Simulation summary

crystal  method  Mo-I bond length in the transition state (breaking bond) [Å]  forming I-Si bond distance at the TS [Å]  absolute value of the transition-state imaginary frequency, frozen slab [cm-1]  net adsorbate charge at the transition state from Bader analysis [e]  change in forward activation energy on including zero-point energy [eV]
the reaction MoI4* + SiH3* → MoI3* + SiH3I* on Mo/Si-terminated tetragonal MoSi2(110)  rev-vdW-DF2  3.50  3.00  44  -0.89  -0.01